GGA-PBEsol gives Hg3Te2Se (Pm, No. 6) an alloy formation enthalpy from the R3m parent compounds HgSe and HgTe of 8.652 meV/atom.